r²SCAN gives Ge5Si3C6 in P1 a density of electronic states g(E) within roughly 0.4 eV on either side of the Fermi level of 0.101 states/eV per atom.